Simulation summary

With r2SCAN, we obtain for Ga substituting for In in BaCu2In (R-3m) (1 in 8) a substitution energy E_sub of -0.1 eV.
With PBEsol, we obtain for monoclinic Cd2Zn4STe4Se (Cm, No. 8) a ΔE_f of -0.5 eV atom⁻¹.
With r2SCAN, we obtain for the neutral francium vacancy in cubic Fr2AgGaF6 (Fm-3m, No. 225) (30-atom cell) an average nearest-neighbor outward relaxation at the defect site of 0.011 Å and a displacement d_max of the most displaced host atom of 0.204 Å.
Calculations on a neutral tantalum-on-titanium antisite defect in orthorhombic Ta2TiC3 (Pmmm, No. 47) (48-atom cell) with PBEsol yield a DOS within ~0.4 eV of E_F of 0.312 states/eV per atom.
With LDA, we obtain for hexagonal TiCrC2 (P6_3/mmc, No. 194) a DOS within ~0.4 eV of E_F of 0.246 states/eV per atom.
Calculations on a (0001)-oriented D024 ZrPt3 surface (P6_3/mmc, No. 194) (20.8 Å film) with LDA (remark: doubtful) yield a workfunction of 5.1 eV.
Calculations on orthorhombic SrSn2Te3 (Pmc2_1, No. 26) with r2SCAN (remark: doubtful) yield a directional harmonic mean hole mass ⟨1/m_h*⟩⁻¹ of 0.328 m_e.
Calculations on the neutral oxygen vacancy in rhombohedral LiScC2O6 (R-3, No. 148) (30-atom cell, from the pure elements) with r²SCAN+D3(BJ) (remark: doubtful: it includes the strain energy of another functional's geometry) yield a defect formation energy of 4.9 eV.
With SevenNet-l3i5 (machine-learned potential), we obtain for a neutral arsenic-on-phosphorus antisite defect in tetragonal In4PAsSb2 (P-4m2, No. 115) (32-atom cell, from the pure elements) a defect formation energy of -0.1 eV.
Calculations on a neutral Al-on-Ti antisite (6-fold site) in Ti3Al3Si2C4 (P-3m1) (48-atom cell) with v2-sregTM (remark: doubtful: the cells may differ in a second way, such as a distortion that only some of them made, so their differences needn't come from the stated change) yield a DOS within ~0.4 eV of E_F of 0.243 states/eV per atom.
Calculations on cubic BaPbHf2O6 (Fm-3m, No. 225) with HSE06 yield a unit cell dimension a of 8.307 Å, a ρ_calc of 9.239 g/cm^3, a ⟨d_NN⟩ of 2.249 Å and a mean interatomic distance between hafnium and its 6 nearest neighbouring atoms of 2.077 Å.
With TM, we obtain for tetragonal Zr2Si (I4/mcm, No. 140) a DOS within ~0.4 eV of E_F of 0.568 states/eV per atom.
With r²SCAN+D3(BJ)-ATM, we obtain for a (110)-oriented tetragonal Rh2ZnGe surface (P4/mmm, No. 123) (8.5 Å film) a workfunction of 4.8 eV.
Calculations on a (110)-oriented antifluorite Rb2O surface (19.0 Å film) with PBEsol yield a specific surface energy of 0.3 J/m².
With r2SCAN, we obtain for V substituting for Mo in MoPt2Si3 (Pmc21) (1 in 4) a substitution energy E_sub of 0.0 eV.
Calculations on the neutral oxygen vacancy in tetragonal Y4Ga2O (I4/mmm, No. 139) (35-atom cell) with r2SCAN yield a DOS within ~0.4 eV of E_F of 0.458 states/eV per atom.